Computed values

formula, system, method, remark, "surface stress σs parallel to the 7.55 Å side of the cell (+ tensile, − compressive) [N/m]", "surface stress ⊥ 7.55 Å cell edge (+ tensile, − compressive) [N/m]", shear surface stress along the 7.55 Å cell edge (absolute value) [N/m]
a free-standing (001) film of 6 cation layers cut from anatase (I41/amd) TiO2, "2×2 cell, with 6 HF taken up on each face per 57 Å² cell", r2SCAN+rVV10, not checked against measurements, 1.01, -2.28, 0.00